Calculated properties

crystal, symmetry, method, average electron effective mass [m_e]
C4H6O2S2, P-1, r²SCAN+rVV10, 7.00
K6Na3AlSb4, P63/mmc, r²SCAN+rVV10, 0.25